Q: What does harmonic transition-state theory on r²SCAN+rVV10//rev-vdW-DF2 give for the reaction Hf(NH3)Br* → Hf(NH3)* + Br* on Hf/N-terminated HfN(100) (remark: the same calculation in rev-vdW-DF2 missed its lab check on barriers; a lower minimum than the products' lies just after the saddle)?
A: The log10 of the backward rate constant in s⁻¹ (300 °C, per site at unit coverages) is 12.0.

Q: What does r²SCAN+rVV10//rev-vdW-DF2 give for Ni(CH$_{2}$CHCH$_{2}$)* on NiSi$_{2}$(111) (Si-terminated) with 15.6 Ni per nm² pre-adsorbed (A = 1.15 nm²) (remark: the same calculation in rev-vdW-DF2 missed its lab check on clean surfaces)?
A: The formation energy (against Ni(s), CH4(g) and H2(g)) is 2.66 eV and the change in adsorption energy from the clean surface (positive if weaker) is 0.84 eV.